{"compound": "a Ge vacancy near the interface of SiO2 on Si0.75Ge0.25(110) strained to Si", "system": "8.7 Å into the Si0.75Ge0.25 from interface 1, at a site bonded to 2 Ge + 2 Si", "method": "HSE06 hybrid DFT", "remark": "one site in one model; one charge is only metastable; this method missed its lab check", "vertical charge transition level above the Si₀.₇₅Ge₀.₂₅ VBM (charge +2 → +1) [eV]": -0.16, "relaxation energy after the vertical transition from charge +2 to +1 [eV]": 0.16, "vertical charge transition level above the Si₀.₇₅Ge₀.₂₅ VBM (charge +1 → +2) [eV]": -0.49, "relaxation energy after the vertical transition from charge +1 to +2 [eV]": 0.17, "configuration-coordinate difference ΔQ between the +2 and +1 charge states [amu^½ Å]": 5.1}